DFT results

formula, space group, functional, remark, result, experiment
ZrSn3S7Se, Pm, rVV10, -, shear modulus (Hill average) 18.80 GPa; Young's modulus (Hill average) 47.84 GPa; Poisson's ratio (Hill average) 0.272, -
Mn5Co, P-62m, PET-OMat-S (machine-learned potential), -, shear modulus (Hill average) 105.8 GPa; Young's modulus (Hill average) 268.6 GPa; elastic constant C11 359.2 GPa; elastic constant C12 155.8 GPa; elastic constant C13 92.17 GPa; elastic constant C33 353.1 GPa, -
TiSi4C5, Cm, GFN1-xTB (tight binding), -, shear modulus (Hill average) 98.15 GPa; Young's modulus (Hill average) 250.4 GPa; Poisson's ratio (Hill average) 0.276, -
Ba12AlZn2, I4/m, PET-OMAD-S (machine-learned potential), -, shear modulus (Hill average) 6.77 GPa; Young's modulus (Hill average) 16.45 GPa; elastic constant C11 14.90 GPa; elastic constant C12 7.65 GPa; elastic constant C13 4.20 GPa; elastic constant C33 25.81 GPa, -
Ti3Mo, Imma, EAM (force field), doubtful, shear modulus (Hill average) 52.29 GPa; Young's modulus (Hill average) 139.1 GPa; Poisson's ratio (Hill average) 0.330; longitudinal speed of sound in a polycrystal 5.947 km/s; transverse speed of sound in a polycrystal 2.997 km/s; elastic Debye temperature 388.5 K, "Ti0.75Mo0.25 (alloy, bcc (β), Im-3m): Debye temperature 320 K (calorimetric, low-temperature specific heat)"
Li4SnO4, Cmcm, rigid-ion Morse (force field), -, shear modulus (Hill average) 36.70 GPa; Young's modulus (Hill average) 97.67 GPa; highest zone-centre vibration of the computed cell 763.8 cm⁻¹; Poisson's ratio (Hill average) 0.331; longitudinal speed of sound in a polycrystal 6.277 km/s; transverse speed of sound in a polycrystal 3.156 km/s, -
HgZn4Se2S2Te, Pm, Stillinger-Weber (force field), -, shear modulus (Hill average) 27.47 GPa; Young's modulus (Hill average) 74.19 GPa; highest zone-centre vibration of the computed cell 429.0 cm⁻¹; energy of mixing from HgZn4Se4Te and HgZn4S4Te in the R3m structure 5.938 meV/atom; Poisson's ratio (Hill average) 0.351; longitudinal speed of sound in a polycrystal 4.574 km/s, -
Ga4Se3STe2, Cm, PBEsol, -, shear modulus (Hill average) 17.12 GPa; Young's modulus (Hill average) 41.69 GPa; highest zone-centre vibration of the computed cell 338.2 cm⁻¹; energy of mixing from Ga2Se2Te and Ga2S2Te in the I41md structure 0.214 meV/atom; Poisson's ratio (Hill average) 0.218; longitudinal speed of sound in a polycrystal 3.120 km/s, -
La2YScO6, P21/c, SevenNet-0 (machine-learned potential), -, shear modulus (Hill average) 60.00 GPa; Young's modulus (Hill average) 157.6 GPa; Poisson's ratio (Hill average) 0.314; longitudinal speed of sound in a polycrystal 6.183 km/s; transverse speed of sound in a polycrystal 3.222 km/s; elastic Debye temperature 439.3 K, -
PdAgO2, P2/m, MACE-MPA-0 (machine-learned potential), -, shear modulus (Hill average) 22.88 GPa; Young's modulus (Hill average) 63.06 GPa; Poisson's ratio (Hill average) 0.378; longitudinal speed of sound in a polycrystal 3.970 km/s; transverse speed of sound in a polycrystal 1.757 km/s; elastic Debye temperature 246.2 K, -
YMnAl3, Pm-3m, PET-OMat-S (machine-learned potential), -, shear modulus (Hill average) 43.32 GPa; Young's modulus (Hill average) 110.3 GPa; elastic constant C11 236.9 GPa; elastic constant C12 2.76 GPa; elastic constant C44 18.91 GPa; Poisson's ratio (Hill average) 0.273, -
Au3Al3Se5S, Cm, PBEsol, -, shear modulus (Hill average) 21.71 GPa; Young's modulus (Hill average) 59.01 GPa; highest zone-centre vibration of the computed cell 411.1 cm⁻¹; energy of mixing from AuAlS2 and AuAlSe2 in the R-3m structure 6.501 meV/atom; Poisson's ratio (Hill average) 0.359; longitudinal speed of sound in a polycrystal 3.771 km/s, -